Calculated properties

Formula & Space group & System & Functional & Result \\
\hline
HfTiO4 & P-421m & +1.6% biaxial strain in the (001) plane & MS2 & energy relative to the unstrained cell 6.620 meV/atom; mean in-plane stress, positive in tension 5.902 GPa \\
cubic TaCu$_{2}$ & Fd$\bar{3}$m, #227 & - & MS2 & density of states within about 0.2 eV of the Fermi level 1.767 states/eV per atom \\
trigonal Hf$_{4}$NbS$_{8}$Te$_{2}$ & P3m1, #156 & +1% uniaxial strain parallel to [11$\bar{2}$0] & r2SCAN+rVV10 & density of states within about 0.4 eV of the Fermi level 0.286 states/eV per atom; energy relative to the unstrained cell 0.819 meV/atom; uniaxial stress, positive in tension 1.179 GPa \\
rhombohedral In$_{2}$CO & R$\bar{3}$m, #166 & +0.8% (0001) biaxial strain & vdW-DF2 & calculated band gap 0.0 eV \\